CaZrO3 (R-3c)
functional: rigid-ion Morse (force field)
remark: without LO-TO splitting
ω_max(Γ): 928 1/cm